Calculated properties

Calculations on 2H-TaS₂ with LDA (remark: doubtful: it includes the strain energy of another functional's geometry) yield a total-energy difference E − E_Fmm2 of -2.13 meV per atom.